Computed values

With r²SCAN+rVV10, we obtain for Ga₂Ag₂Te₃Se [C2] (temperature: 450) a lattice thermal conductivity κL in the c direction at 450 K from the phonon BTE with the r2SCAN functional of 0.70 W/mK.